Calculated properties

Task: estimate the DD-PBE0 on r2SCAN geometries result for interstitial Zn in amorphous SiO2 (ensemble mean over amorphous models, lowest-energy site in each) (remark: not checked against measurements; a learned potential made the glass).
Answer: ε(2+/0) − Ev 5.26 eV

Task: estimate the hybrid DFT (HSE06) result for Bi on Si's site in zinc-blende GeSi [F-43m].
Answer: shortest Bi–Ge bond length, q = +1 2.63 Å and Bi dopant offset from the lattice site at q = +1 0.06 Å

Q: What does scalar-relativistic r2SCAN give for a neutral Na atom interacting with a neutral Mn atom in vacuum (lowest electronic state located, positive if the negative end points away from Mn)?
A: The dipole moment at a separation of 0.45 Å is 2.29 D, the dipole moment at a separation of 0.5 Å is 1.68 D, the dipole moment at a separation of 0.6 Å is 0.59 D, the dipole moment at a separation of 0.7 Å is -0.22 D, the dipole moment at a separation of 0.8 Å is -1.19 D and the dipole moment at a separation of 0.9 Å is -1.94 D.

Q: What does ωB97M-V//ωB97X-D3(BJ) give for the gas-phase dissociation Ru(cod)(CO)2⁺ → Ru(CO)2 + cod⁺ (cod: 1,5-cyclooctadiene) (remark: not checked against measurements)?
A: The ΔE of dissociation at 0 K is 4.98 eV.

Task: estimate the r2SCAN + Boltzmann transport with a constant mean free path result for hexagonal rhodium monoboride (after r2SCAN structural relaxation) (remark: this method missed its lab check; a component's sign depends on the scattering that is assumed; the bands' parts of the mean Hall coefficient nearly cancel, so unequal scattering could change even its sign).
Answer: low-field Hall coefficient R0 for H ∥ a at T = 295 K 1.44 ×10⁻¹⁰ m³/C, 295 K low-field ordinary Hall coefficient (B along c, electrons negative, holes positive) 0.573 ×10⁻¹⁰ m³/C and directional mean of the ordinary Hall coefficient for ωcτ ≪ 1 at 295 K (RH < 0 for electrons) 1.15 ×10⁻¹⁰ m³/C

Q: What does r2SCAN+rVV10 give for the reaction ZrCl4 → ZrCl3* + Cl* (dissociative adsorption) on TiN(100) surface without adsorbates (surface supercell of 1.16 nm²)?
A: The R(Zr-Cl) in the transition-state geometry, bond broken is 3.97 Å and the lower bound on the imaginary frequency of the transition state is 72 cm⁻¹.

Q: What does binary-encounter-Bethe (BEB) theory on Hartree-Fock orbitals with an ωB97M-V threshold give for gaseous Si(NiPr2) (name: (diisopropylamido)silicon) (remark: not checked against measurements)?
A: The electron-impact ionization rate constant (Maxwellian EEDF, Te = 2 eV) is 1.8e-15 m³/s, the electron-impact ionization rate constant (Maxwellian EEDF, Te = 3 eV) is 8.1e-15 m³/s, the electron-impact ionization rate constant (Maxwellian EEDF, Te = 5 eV) is 3.7e-14 m³/s and the electron-impact ionization rate constant (Maxwellian EEDF, Te = 10 eV) is 1.6e-13 m³/s.

Task: estimate the rev-vdW-DF2 result for Al[MeC(NiPr)2](C2H5)2 adsorbed on AlNi-terminated NiAl(110) (iPr-amd: N,N'-diisopropylacetamidinate) (remark: this method missed its lab check on binding energies).
Answer: ΔG_ads (harmonic approximation, 200 °C, 10 Pa) 0.53 eV, ΔG_ads (harmonic approximation, 300 °C, 10 Pa) 0.82 eV and ΔG_ads (harmonic approximation, 400 °C, 10 Pa) 1.12 eV

Q: What does optB88-vdW//rev-vdW-DF2 give for B2* → 2 B* on Rh(111) (remark: not checked against measurements)?
A: The ΔEr (each adsorbed species calculated separately) is -0.09 eV.

Q: What does PBE0-D3(BJ)//ωB97X-D3(BJ) give for the reactant complex of the gas-phase reaction Si(CH3)2(N(CH3)2)2 + Si(OH)(NH2)3 → Si(CH3)2(N(CH3)2)(OSi(NH2)3) + HN(CH3)2 (singlet; second reactant: a molecular model of a silanol on nitride; surface modeled: silicon nitride) (remark: not checked against measurements)?
A: The 298 K enthalpy referenced to the isolated reactants is -37.0 kJ mol⁻¹.

Task: estimate the HISS result for H interstitial in an amorphous In-Sn mixed oxide (In:Sn = 9:1 by moles of metal) (model 5 (153 atoms/cell), Fermi level at EC, reservoir ½H2) (remark: a learned potential made the glass; the activation energy is too high, to judge by measurements).
Answer: formation energy of the most stable site plus percolation barrier for migration, charge +1 -0.03 eV

Task: estimate the vdW-DF2 result for BMe3 adsorbed on bare Co(0001) (intact molecule, surface coverage 1.19 nm^-2) (remark: the same calculation in r2SCAN+rVV10 missed its lab check).
Answer: E_ads (negative for stable adsorption) -0.34 eV